oxygen interstitial in the subsurface region of C54-TiSi2(111) (Si-terminated), axes a < b < c, the most weakly bound atom of an adsorbed layer of 10.3 O atoms/nm² (7 per cell), with the others left on the surface, most stable site 2.15 to 4.3 Å deep by rev-vdW-DF2 (remark: the clean surface is partly reconstructed) => vertical position of O above the clean surface's outermost atoms -3.75 Å, O–Si NN distance 1.74 Å, O–Ti NN distance 1.98 Å, nearest-neighbor O–O distance between this atom and the rest of the layer 3.88 Å, QTAIM charge of O -1.62 e
oxygen interstitial in the subsurface region of Mo3Si(110) (Si-terminated), the most weakly bound atom of an adsorbed layer of 4.4 O atoms/nm² (3 per cell), with the others left on the surface, most stable site 2.15 to 4.3 Å deep by rev-vdW-DF2 => vertical position of O above the clean surface's outermost atoms -3.51 Å, O–Si NN distance 1.70 Å, O–Mo NN distance 2.01 Å, nearest-neighbor O–O distance between this atom and the rest of the layer 5.03 Å, QTAIM charge of O -1.42 e
O_Ta in the outermost atomic layer of Ta(110), O relaxes off the site by rev-vdW-DF2 (remark: metastable, as the impurity lies lower away from the site) => vertical position of O above the clean surface's outermost atoms 0.13 Å, off-center displacement of O 1.71 Å, O–Ta NN distance 2.06 Å, QTAIM charge of O -1.27 e, largest host-lattice atomic displacement u_max 0.48 Å
O in place of one N atom 0.8 Å below the N-terminated ε-TaN(10-11) surface by rev-vdW-DF2 => vertical position of O above the clean surface's outermost atoms -0.84 Å, off-center displacement of O 0.01 Å, O–Ta NN distance 2.04 Å, QTAIM charge of O -1.28 e, largest host-lattice atomic displacement u_max 0.08 Å
surface-bound O atom on the Si-terminated CoSi2(111) slab, 2.0 O atoms/nm², most stable site by rev-vdW-DF2 => vertical position of O above the clean surface's outermost atoms 1.13 Å, O–Si NN distance 1.63 Å, O–Co NN distance 1.96 Å, QTAIM charge of O -1.29 e
Al/Co-terminated CoAl(110) with O at the transition state for inward diffusion, the most weakly bound atom of an adsorbed layer of 10.3 O atoms/nm² (7 per cell), with the others left on the surface, between its most stable site up to 2.15 Å deep and that 2.15 to 4.3 Å deep by rev-vdW-DF2 => vertical position of O above the clean surface's outermost atoms -1.90 Å, O–Co NN distance 1.81 Å, O–Al NN distance 1.87 Å, nearest-neighbor O–O distance between this atom and the rest of the layer 3.41 Å, QTAIM charge of O -1.46 e
TS for inward diffusion of O at Ru(0001), the most weakly bound atom of an adsorbed layer of 5.2 O atoms/nm² (3 per cell), with the others left on the surface, between its most stable site on the surface and that up to 2.15 Å deep by rev-vdW-DF2 => vertical position of O above the clean surface's outermost atoms -0.66 Å, O–Ru NN distance 1.93 Å, nearest-neighbor O–O distance between this atom and the rest of the layer 2.63 Å, QTAIM charge of O -0.90 e
O* on Al/Sc-terminated Al3Sc(111), the most weakly bound atom of an adsorbed layer of 10.3 O atoms/nm² (9 per cell), with the others left on the surface, most stable site by rev-vdW-DF2 (remark: the layer reconstructs the surface, and other reconstructions may be lower) => vertical position of O above the clean surface's outermost atoms -0.19 Å, O–Al NN distance 1.81 Å, nearest-neighbor O–O distance between this atom and the rest of the layer 2.45 Å, QTAIM charge of O -1.71 e